1. CuInZrSe2S (Cmcm): HSE06 with spin-orbit coupling band gap with spin-orbit coupling in HSE06 0.58 eV, spin splitting at the valence edge in HSE06 0.000 meV, linear coefficient of the valence edge's spin splitting in HSE06 0.00 eV Å, share of Rashba's pattern in the valence edge's spins in HSE06 0.00 %, spin splitting at the conduction edge in HSE06 0.000 meV, linear coefficient of the conduction edge's spin splitting in HSE06 0.00 eV Å